First-principles data

According to SCAN+rVV10, tetragonal Mo10B4AsP [#97] has a density of states within about 0.4 eV of the Fermi level of 0.622 states/eV per atom.